Computed values

formula & space group & system & method & computed bandgap energy [eV] & experiment \\
\hline
In$_{3}$Al$_{2}$Sb$_{3}$As$_{2}$ & R3m & - & r2SCAN+D3(BJ) & 0.00 & - \\
Cs$_{2}$RbRhF$_{6}$ & R$\bar{3}$ & +1.5% shear, axes [11$\bar{2}$0] and [0001] & hybrid DFT (HSE06) & 4.71 & - \\
Y$_{3}$Au$_{3}$Ag$_{3}$Al$_{2}$Ga & Imm2 & +3.6% [001] uniaxial strain & hybrid DFT (HSE06) & 0.00 & - \\
Li$_{3}$SbS$_{4}$ & I$\bar{4}$2m & - & DFT-LDA & 2.08 & - \\
RbPBr$_{6}$ & C2/m & (001) plane strained biaxially by +1.5% & TPSSh & 1.38 & - \\
MgZn$_{2}$In$_{2}$Se$_{6}$ & P1 & (100) plane strained biaxially by -1% & hybrid DFT (HSE06) & 1.93 & - \\
BaRhAl$_{2}$ & R$\bar{3}$m & - & hybrid DFT (HSE06) & 0.00 & - \\
SbInO$_{3}$ & R3c & - & EV93 & 3.38 & - \\
NbW5Mo2 & I4/mmm & - & hybrid DFT (HSE06) & 0.00 & - \\
Li$_{3}$Tl & Fm$\bar{3}$m & - & HISS & 0.00 & - \\
Sr$_{2}$Ca$_{2}$As$_{2}$S & I4/mmm & - & hybrid DFT (HSE06) & 1.45 & - \\
WTiSi3C5 & P3m1 & -2.4% uniaxial strain along [11-20] & HISS & 0.00 & - \\
AlPS4 & I-4 & - & HSE06+D3(BJ) & 3.44 & - \\
SrCa2In2As4 & C2/m & - & HISS & 1.19 & - \\
CdAu$_{2}$Sn & Pm & - & HSE12 & 0.00 & - \\
LiGeNO & R3m & - & B1WC & 3.90 & - \\
HfPtPdCu & I$\bar{4}$m2 & - & r2SCAN+rVV10 & 0.00 & - \\
Sn$_{2}$GeSi & P3m1 & (11$\bar{2}$0) in-plane biaxial strain of +1.5%, no out-of-plane cell relaxation & hybrid DFT (HSE06) & 0.00 & - \\
SrPd$_{3}$Au$_{2}$ & P6/mmm & - & WC & 0.00 & - \\
SrBi$_{2}$Sc$_{2}$O$_{7}$ & R32 & - & DD-r2SCANH & 5.81 & - \\
In2GaAl2As5 & I-4m2 & on the lattice of In2GaAl2P5 & hybrid DFT (HSE06) & 1.81 & - \\
SnSiS$_{2}$Te$_{2}$ & P2$_{1}$ & - & rVV10 & 0.82 & - \\
Ti₃AsN₂ & P6₃/mmc & on the lattice of Ti3AuN2 & HISS+SOC & 0.00 & - \\
AgHI2 & I4/mcm & - & DD-r2SCANH & 2.57 & - \\
HfSn2Te6 & P-3m1 & +2% biaxial strain in the (0001) plane & optB88-vdW & 0.00 & - \\
WAl & P$\bar{1}$ & in the unit cell of WPt & HSE12s & 0.00 & - \\
Nb$_{4}$Ni & C2/m & - & hybrid DFT (HSE06) & 0.00 & - \\
TiS$_{2}$ & R3m & - & HSE06+D3(BJ) & 0.35 & TiS2 (C6, P-3m1): optical gap = 0.7 eV (298 K, Ti1+xS2, x near 0) \\
NiPd$_{2}$In$_{3}$ & P$\bar{3}$m1 & - & HSE12s & 0.00 & - \\
PbBiO2F & P21/m & +1.5% uniaxial strain along [001], other dimensions held & mBJ & 3.32 & - \\
GeSiO4 & Cmmm & - & rMGGAC & 4.17 & - \\
GeC & P$\bar{6}$m2 & (0001) plane strained biaxially by -1% & HSEsol & 1.15 & - \\